We ran r2SCAN meta-GGA on NbPd2V (space group P4/mmm, No. 123) (remark: doubtful) and found that its avg. Fermi velocity v_F is 4.103 10⁵ m/s.
When Cu3Rh (space group Pmm2, No. 25) is calculated with HSE06 hybrid DFT (remark: doubtful), the avg. Fermi velocity v_F is 4.665 10⁵ m/s.